Computed values

[HSE06] Hg24Cd7TiSe32 (space group Cm, monoclinic): calculated energy band gap = 0.00 eV
[optB86b-vdW] α-gallium germanium telluride: calculated energy band gap = 0.00 eV